compound; symmetry; method; remark; enthalpy of formation [eV per atom]
Au₂AsBi; I4̄2d, No. 122; GGA-PBEsol; -; 0.1
MoFe₂Pt; I4̄m2, No. 119; LDA; -; -0.1
Pb2Zn2STe3; R3m; rSCAN; doubtful: it includes the strain energy of another functional's geometry; -0.4
A-site-ordered perovskite SrCu₃Sn₄O₁₂; -; HSE; doubtful: it includes the strain energy of another functional's geometry; -1.6
Li₂InAsI₆; R3̄, No. 148; MACE-MPA-0 (machine-learned potential); -; -0.8
Nb2MoSe4Te2; P3m1; rVV10; -; -0.6
Pt₇Al; Fm3̄m, No. 225; r²SCAN; -; -0.4
BiSF; P3m1, No. 156; r2SCAN+D3(BJ); -; -1.4
Sr₂MgRhO₆; R3̄, No. 148; r²SCAN; -; -2.2
LiGaGeO₄; I4̄, No. 82; MACE-MPA-0 (machine-learned potential); -; -2.0
Na₂CuCl₃; I4/mmm, No. 139; RPA@r2SCAN; -; -1.6
Pt₄Ni₃PdAu₄In₄; I4mm, No. 107; PET-OMat-S (machine-learned potential); -; -0.2
Ti₈AgAuGa₆; I4/mmm, No. 139; MACE-MPA-0 (machine-learned potential); -; -0.4
Lu₄Co₂Sn₅; C2/m, No. 12; r²SCAN; -; -0.5
LaAlTeSe; Pm, No. 6; r²SCAN; -; -1.4
MgScS₂; R3̄m, No. 166; LDA; -; -1.8
MnNiTe₂O₈; P3̄m1, No. 164; GGA-PBEsol; -; -0.9
Pd₃CuSn₂Sb₆; R3̄, No. 148; BEEF-vdW; -; -0.2
Fe3Pt2Co5; P4/mmm; SevenNet-l3i5 (machine-learned potential); -; -0.1
MnNiAl₂; P4/mmm, No. 123; SevenNet-0 (machine-learned potential); -; -0.5
Ni₇Al; Fm3̄m, No. 225; LDA; doubtful: it includes the strain energy of another functional's geometry; -0.2
CoAu2SnIn; P3m1; GGA-PBEsol; -; 0.0
Cd₂GeSiP₄; I4̄, No. 82; HSE; doubtful: it includes the strain energy of another functional's geometry; -0.2
Ba₂SrCaS₄; P2/m, No. 10; SCAN+rVV10; -; -2.5
ScCd₃AlO₆; R3m, No. 160; GGA-PBEsol; -; -2.0
PbIn₂Te₄; I422, No. 97; GGA-PBEsol; -; -0.3
RuNi2Cu5; C2/m; GGA-PBEsol; -; 0.1
Hf2CoIn; P4/mmm; SCAN; doubtful: it includes the strain energy of another functional's geometry; -0.4
LaRuGe; P4/nmm, No. 129; AM05; -; -0.7
RbKSe5; Cm; HSE; doubtful: it includes the strain energy of another functional's geometry; -0.6
Mn₂Fe₅Pt; P4mm, No. 99; PET-OMat-S (machine-learned potential); -; 0.0
Mn₂CoZnC; P4/mmm, No. 123; LDA; doubtful; 0.0